Computed values

- NbTaO4Cl2 (P21/m): r2SCAN+rVV10 CBM effective mass 0.54 mₑ